PBEsol gives U4Re7Si6 [Im-3m] an average DOS within approximately ±0.4 eV of the Fermi level of 0.879 states/eV per atom.
DD-r²SCANH gives ScAlN2 [R3m] a calculated max. energy gap near EF of 4.479 eV and a calculated HOMO-LUMO energy gap ΔEHL of 4.479 eV.
r²SCAN+rVV10 gives Zn_{Al} (next to 8 Al, 4 Co, 1 Cu and 1 Ru) in RuCo3CuAl3 [P4mm] (1 out of 12) an average DOS within approximately ±0.4 eV of the Fermi level of 0.604 states/eV per atom, a spin polarisation near the Fermi level of -42.97 %, a total magnetic moment per cell of 17.44 Bohr magnetons and a largest atomic spin magnetic moment of 1.995 Bohr magnetons.
r²SCAN gives Pb_{Mg} (site 2 of 3) in SrMg9Y2 [C2/m] (1 out of 27) an average DOS within approximately ±0.4 eV of the Fermi level of 0.706 states/eV per atom.
HSE06 predicts that a PoGa2Se4(101) slab [I4/m] (thickness t = 9.7 Å) has a surface formation energy of 0.30 J/m^2.
r²SCAN gives a HfZr2C3(10-10) slab [P-3m1] (thickness t = 11.4 Å) an average DOS within approximately ±0.2 eV of the Fermi level of 0.405 states/eV per atom.
MS0 gives GaBP2 [P3m1] an effective mass of electrons of 0.40 m₀.
r²SCAN predicts that a SiSn(100) slab [C2] (H-terminated 13.2 Å slab) has a calculated lowest direct band-gap energy E_dir of 1.308 eV.
PBEsol predicts that V_{Ba}^{0} in BaMg11Zn [C2/m] (supercell size: 52 atoms) has an average DOS within approximately ±0.4 eV of the Fermi level of 0.474 states/eV per atom.
HSE06 gives As_{Si} (5-fold site) in Ba2Al4Si3Ge [C222] (1 out of 9) an average DOS within approximately ±0.4 eV of the Fermi level of 0.298 states/eV per atom.
PBEsol predicts that Cr substituting for Fe (site 4 of 4) in Fe13Ge3 [Pm-3m] (7.69% Cr) (remark: doubtful) has an average DOS within approximately ±0.4 eV of the Fermi level of 0.914 states/eV per atom, a spin polarisation near the Fermi level of 2.05 %, a total magnetic moment per cell of 20.76 Bohr magnetons and a largest atomic spin magnetic moment of 2.403 Bohr magnetons.
LDA predicts that a Sr4Pt2Au(10-11) slab [R-3m] (thickness t = 8.8 Å) (remark: doubtful: it includes the strain energy of another functional's geometry) has a surface formation energy of 0.65 J/m^2.
optB88-vdW predicts that a Ca3Zn2Ge4(010) slab [C2/m] (thickness t = 4.2 Å) has a workfunction of 3.43 eV.
r²SCAN gives HfZr4Al [Amm2] a formation energy per atom of -0.14 eV atom⁻¹.
r²SCAN+D3(BJ) gives V_{Sc}^{0} (site 1 of 3) in Sc5As4Se [Immm] (30-atom host supercell, chemical potentials taken from the elemental phases) a ΔEf of 3.96 eV.
r²SCAN gives S_{i}^{0} in InGaS2 [I4/mcm] (supercell size: 32 atoms) an average DOS within approximately ±0.4 eV of the Fermi level of 0.097 states/eV per atom.
r²SCAN+D4 predicts that CdZnSi2P4 [I-4] has a calculated max. energy gap near EF of 1.696 eV and a calculated HOMO-LUMO energy gap ΔEHL of 1.696 eV.
r²SCAN predicts that Hf substituting for Nb (site 3 of 3) in Nb5V [C2/m] (1 in 20) (remark: doubtful: it includes the strain energy of another functional's geometry) has an energy of substitution of 0.33 eV.
HSE12+SOC gives KNaHg2Br6 [R-3] a calculated lowest direct band-gap energy E_dir of 3.441 eV.
HSE06 predicts that HgMnF6 [R-3] has a calculated max. energy gap near EF of 4.301 eV, a calculated HOMO-LUMO energy gap ΔEHL of 4.301 eV and a largest atomic spin magnetic moment of 2.887 Bohr magnetons.
HSE06 gives a Ba3SiI2(010) slab [Fddd] (thickness t = 6.9 Å) a calculated lowest direct band-gap energy E_dir of 0.941 eV.
PBEsol predicts that a TiW4(110) slab [I4/m] (thickness t = 10.0 Å) has a surface formation energy of 4.07 J/m^2.
BLYP predicts that ZrPo [P6_3/mmc] has an average DOS within approximately ±0.2 eV of the Fermi level of 0.403 states/eV per atom.
r²SCAN+D3(BJ)-ATM gives a WAg(001) slab [Cmme] (thickness t = 9.3 Å) a workfunction of 4.57 eV.
rev-vdW-DF2 predicts that a monoclinic double perovskite Sr2ScNbO6(010) slab (thickness t = 11.4 Å) has an electron affinity (EA) of 3.14 eV.
MS1 predicts that a neutral Mo vacancy in V2Mo [Fd-3m] (24-atom cell) has an average DOS within approximately ±0.4 eV of the Fermi level of 1.059 states/eV per atom.
In experiments on KO3I (P21/m), the formation enthalpy is -508.2 kJ/mol (monoclinic, 298 K). PBEsol predicts that KO3I [P2_1/m] (remark: doubtful) has a formation energy per atom of -1.07 eV atom⁻¹.
PBEsol+DMFT gives N_{O} (site 3 of 3) in BaRuO4F [C2/m] (1 out of 16) a largest paramagnetic-state d-shell local moment at long times of 0.676 Bohr magnetons and a maximum instantaneous local moment of a d shell of 1.738 Bohr magnetons.
r²SCAN predicts that an InAl2B2As5(11-20) slab [R3m] (thickness t = 7.6 Å) has a mean nearest-neighbor separation of 2.230 Å, a film thickness (nucleus to nucleus) of 7.201 Å and a smallest interatomic separation of 2.034 Å.
In experiments on SnS2 (P-3m1), the electron affinity is 4.16 eV (single crystal, 300 K, slight surface contamination, possible band bending, XPS and IPES). r²SCAN+D3(BJ) predicts that a freestanding sheet of berndtite (SnS2) [P-3m1] (thickness of 3 layers) has an electron affinity (EA) of 5.13 eV.
PBEsol+DMFT gives RuO2 [Pa-3] a largest paramagnetic-state d-shell local moment at long times of 0.514 Bohr magnetons and a maximum instantaneous local moment of a d shell of 1.676 Bohr magnetons.
PBEsol gives a ZrCrB(001) slab [P4/nmm] (thickness t = 20.1 Å) a surface formation energy of 1.90 J/m^2.